Simulation summary

Ti3Mn2N in R32, (0001) surface / r²SCAN / surface energy 2.21 J/m2
IrTiF5 in Cm / r2SCAN+U / volume 17.6 Å³/atom
La6O8(O2) in C2/m / r²SCAN / density 6.28 g/cm³ / energy above competing phases 31 meV/atom / cohesive energy 6.70 eV/atom
Al6CoFe3 in P4/mmm / r²SCAN / formation energy -0.26 eV/atom